According to r2SCAN, an O atom (bonded to 1 Ga and 2 Zn; 3.05 Å from the defect) at interstitial H (charge +1; as a hydroxyl; nearest metals Ga at 2.3 Å, Ga at 2.5 Å, Zn at 2.6 Å, Ga at 2.6 Å and Zn at 3.1 Å) in a-GaZnO (Ga:Zn = 5:1) (remark: not checked against measurements; a learned potential made the glass; without the cell's charged background, about 0.2 eV higher per unit of positive charge; with the core hole its sign may differ) has an initial-state contribution to the O 1s binding energy shift from the average over O atoms in the defect-free film of -0.25 eV and an initial-state contribution to the O 1s binding energy shift, referenced to the same atom with no defect present of 0.31 eV.